DFT results

rSCAN gives cubic Ta₃Sb (space group Pm3̄m, #221) a computed band gap of 0.0 eV. In the lab, Ta3Sb (A15, Pm-3n) shows a band gap of 0 eV (a metal, no gap).
PET-OMAD-S (machine-learned potential) gives trigonal Cs₂ZrCl₆ (space group P3̄m1, #164) (+1.5% [11̄00] uniaxial strain, lateral dimensions fixed) an energy relative to the unstrained cell of 0.574 meV/atom and a uniaxial stress, positive in tension of 0.399 GPa.
PBEsol gives hexagonal NbVP (space group P6̄2m, #189) a lattice constant a of 6.533 Å, a lattice constant c of 3.314 Å, a density of 7.109 g/cm³ and a mean distance to the nearest neighbour of 2.453 Å.
PBEsol predicts that orthorhombic SrTiSi₂O₇ (space group Cmcm, #63) has an energy of formation of -3.0 eV/atom.
PBEsol predicts that rhombohedral In₄GaSb₃As₂ (space group R3m, #160) has an energy of formation of -0.1 eV/atom.
PBEsol gives tetragonal ordered Rb₂S₀.₅Se₀.₅ (space group P4/mmm, #123) (ε_biax = +0.5% in the (001) plane) a computed smallest direct gap of 1.879 eV.
MS2 predicts that Ga3Al2BAs6 (space group P3m1) has a volume of 21 Å³/atom.
SevenNet-l3i5+D3(BJ) (machine-learned potential) gives rhombohedral YAlCO (space group R3̄m, #166) a volume of 13 Å³/atom.
PBEsol predicts that monoclinic W₃SiGe₅ (space group C2, #5) (+1.8% [001]/[010] shear strain) has an energy relative to the unstrained cell of 1.538 meV/atom and a shear stress of 1.871 GPa.
optB86b-vdW+U predicts that GdPt5Al2 (space group I4/mmm) has a volume of 16 Å³/atom.
r²SCAN gives monoclinic Cs₂RbKCl₃F (space group Pm, #6) a mean electronic relative permittivity of 2.254 and a long-wavelength refractive index (mean over directions) of 1.501.
r²SCAN gives hexagonal Ba₂Ga₃Si (space group P6/mmm, #191) an energy of formation of -0.6 eV/atom.
r²SCAN gives cubic YRhTe (space group F4̄3m, #216) a mean electron mass of 0.15 m_e.
TPSSh predicts that GaSbSe4 (space group P-42c) has a computed band gap of 2.3 eV.
SevenNet-l3i5 (machine-learned potential) predicts that monoclinic Li₂SnGeSe₄ (space group Cm, #8) (remark: doubtful: the cell is unstable against strain in DFT) has a bulk modulus of 20 GPa.
r2SCAN+D3(BJ)-ATM+SOC predicts that tetragonal Y₂Ag₃ (space group I4/mmm, #139) has a density of states within about 0.4 eV of the Fermi level of 0.585 states/eV per atom.